When a (100)-oriented film of CuPd2Hf (thickness ≈ 8 Å, indexed as {110} in the underlying tetragonal cell, Ni substituted for the outermost Cu) is calculated with HSE06 hybrid DFT, the computed band gap is 0.00 eV.